{"formula": "TbRh3C", "sg": "No. 221", "xc": "r²SCAN", "K_0 [GPa]": 214}